RbGd2CuSe4 (Cmcm, orthorhombic)
functional: r²SCAN+rVV10
ΔE_hull: 0.0 meV atom⁻¹
cohesive energy: 4.78 eV atom⁻¹
mass density: 6.12 g/cm3

EuMnFeCmO6 (F-43m, cubic)
functional: HSE06
maximum magnitude of the sphere-integrated Cm moment: 6.74 Bohr magnetons
highest Eu on-site moment magnitude within atom-centered spheres: 6.74 Bohr magnetons
highest Fe on-site moment magnitude within atom-centered spheres: 3.90 Bohr magnetons
highest Mn on-site moment magnitude within atom-centered spheres: 2.67 Bohr magnetons
highest O on-site moment magnitude within atom-centered spheres: 0.10 Bohr magnetons